Computed values

r²SCAN gives an In atom (bonded to 5 O at 2.03 to 2.24 Å) in amorphous InGaZnO4 (cooled at 270 K/ps) (defect-free, quenched sample 8) (remark: such values missed their lab check, which had only other elements; a learned potential made the glass) a quadrupole coupling C_Q of ¹¹⁵In of -305 MHz and a field-gradient asymmetry η of 0.81.